First-principles data

B20 NiSi | r2SCAN meta-GGA | r2SCAN work of adhesion Wad to α-Al₂O₃(0001): 0.83 J m-2 | specific interfacial energy with the (0001) face of α-alumina calculated using r2SCAN: 1.91 J m-2 | Wad/W_coh on α-Al2O3(0001) (r2SCAN): 0.48